hybrid DFT (HSE06) predicts that W on the Hf site in ferroelectric orthorhombic hafnium oxide (charge -3, spin 1/2, about C1 symmetry, nucleus: Hf with 7 O at 2.03 to 2.28 Å, 3.04 Å from the atom with the most spin) (remark: hardly checked against measurements for such a metal; the electron may be partly the host's own; the isotropic part lacks core polarization) has an isotropic component of the ¹⁷⁷Hf hyperfine tensor of -11.5 MHz and a ¹⁷⁷Hf dipolar HFC A<sub>dip</sub> (A∥ = A<sub>iso</sub> + 2A_dip) of 0.86 MHz.